1. LiPaIr [P4/nmm]: r2SCAN meta-GGA mean Bader charge (Li) 0.84 e, mean Bader charge (Pa) 1.43 e, mean Bader charge (Ir) -2.27 e
2. C2H12GaN2O11P3 [Cc]: r2SCAN+rVV10 mean Bader charge (N) -1.16 e, mean Bader charge (H) 0.40 e, mean Bader charge (Ga) 2.13 e, mean Bader charge (C) 0.31 e, mean Bader charge (P) 3.88 e, mean Bader charge (O) -1.53 e